{"compound": "hydroxyl-covered monoclinic HfO2(001) with a bridging OH density of 7.6 × 10¹⁴ cm⁻²", "system": "intact adsorbed MeOH, surface concentration Γ = 0.95 nm⁻²", "method": "r2SCAN on r2SCAN+rVV10 geometries", "vacuum-level shift upon adsorption (vs. the adsorbate-free surface) [eV]": -0.54}
{"compound": "am-Al2O3 with a surface OH concentration of 7.2 per nm²", "system": "intact adsorbed SiH3(NiPr2), surface concentration Γ = 0.90 nm⁻²", "method": "r2SCAN on r2SCAN+rVV10 geometries", "remark": "one small patch, and a learned potential made the glass; the surface is metastable, as it has a lower form", "vacuum-level shift upon adsorption (vs. the adsorbate-free surface) [eV]": -0.42}
{"compound": "SiO2 (amorphous, Si-CH3 coverage 4.1 nm⁻²)", "system": "adsorbed atomic N, surface concentration Γ = 0.69 nm⁻²", "method": "r2SCAN on r2SCAN+rVV10 geometries", "remark": "one small patch, and a learned potential made the glass; at best metastable, as a reacted form is lower; a bond of the surface opens", "vacuum-level shift upon adsorption (vs. the adsorbate-free surface) [eV]": 0.07}
{"compound": "Si(111), with one F on each top Si atom", "system": "reacted AlMe2Cl (turned into C2H6AlClF (with F from the slab, on Si)), coverage 0.87 per nm²", "method": "r2SCAN on r2SCAN+rVV10 geometries", "remark": "an idealized termination; other products may be lower", "vacuum-level shift upon adsorption (vs. the adsorbate-free surface) [eV]": -0.49}
{"compound": "bare GaN (10-10) substrate", "system": "reacted GaMe3 (split into CH3Ga (on Ga and N) and 2 × CH3 (on Ga)), surface concentration Γ = 1.01 nm⁻²", "method": "r2SCAN on r2SCAN+rVV10 geometries", "remark": "other products may be lower", "vacuum-level shift upon adsorption (vs. the adsorbate-free surface) [eV]": -0.48}
{"compound": "β-Si3N4(0001) surface with 6.0 NH2 and 6.0 NH groups per nm²", "system": "intact adsorbed Ti(OMe)4, surface concentration Γ = 0.67 nm⁻²", "method": "r2SCAN on r2SCAN+rVV10 geometries", "vacuum-level shift upon adsorption (vs. the adsorbate-free surface) [eV]": 0.24}
{"compound": "hydroxylated rutile SnO2(110) with terminal OH groups at 4.7 per nm² and bridging OH groups at 4.7 per nm²", "system": "adsorbed product of the step OH* + H2O2 → OOH* + H2O, surface concentration Γ = 0.78 nm⁻²", "method": "r2SCAN on r2SCAN+rVV10 geometries", "remark": "the product may have lower forms", "vacuum-level shift upon adsorption (vs. the adsorbate-free surface) [eV]": 0.16}
{"compound": "hydroxyl-covered monoclinic ZrO2(-111) with a bridging OH density of 4.5 × 10¹⁴ cm⁻²", "system": "intact adsorbed Si(nPr)Cl3, surface concentration Γ = 0.75 nm⁻²", "method": "r2SCAN on r2SCAN+rVV10 geometries", "remark": "partly dissociated, with a bond stretched by over 18%; at best metastable, as a reacted form is lower; a bond of the surface opens", "vacuum-level shift upon adsorption (vs. the adsorbate-free surface) [eV]": 0.41}